LiRhAl₂ (space group #225), V_Al⁰ defect, 32-atom cell, chemical potentials of the pure elements by LAK (remark: doubtful: it includes the strain energy of another functional's geometry) => formation energy E_f 1.97 eV
CdZn₃O₄ (space group #156), V_O⁰ defect (site 4 of 4), 32-atom cell, chemical potentials of the pure elements by MACE-MPA-0+D3(BJ) (machine-learned potential) => formation energy E_f 4.47 eV
Ti₂N₂FBr, V_Ti⁰ defect (4-fold site) in a sheet, 24-atom cell, chemical potentials of the pure elements by DFT-PBEsol => formation energy E_f 9.99 eV
SnSi₂Ge₃ (space group #156), Sn_Ge⁰ defect (next to 1 Si and 3 Sn), 24-atom cell, chemical potentials of the pure elements by DFT-PBEsol => formation energy E_f 0.62 eV